{"formula": "Ba2ScO3Cl", "sg": "P4/nmm, No. 129", "xc": "GGA-PBEsol", "calculated min. direct gap [eV]": 3.716}
{"formula": "Al5As2Sb3", "sg": "I-4m2, No. 119", "xc": "HISS+SOC", "calculated min. direct gap [eV]": 1.723}